DFT results

PtSi2As2 in P21 by r²SCAN+rVV10 -> formation energy -0.3 eV per atom